First-principles data

Crystal, Symmetry, Theory, "Volume in a learned potential, at its own relaxed structure [Å³ per atom]", "Formation energy in a learned potential, at its own relaxed structures [eV per atom]", "Energy above rivals in a learned potential, at its own relaxed structures [meV per atom]"
Sn2AsP, P4/mmm, "the learned potential PET-MAD, at its own relaxed structure and not DFT's", 22.69, -0.002, 44
Li2Sr2Ni2N3, I4/mmm, "the learned potential PET-OMATPES, at its own relaxed structure and not DFT's", 16.19, -0.559, 22
K9Sm2Zn5, P-3m1, "the learned potential PET-OMat, at its own relaxed structure and not DFT's", 49.96, -0.091, 70
Th4Ni3Ir, "Pmn21, no. 31", "the learned potential PET-OMATPES, at its own relaxed structure and not DFT's", 22.05, -0.570, 15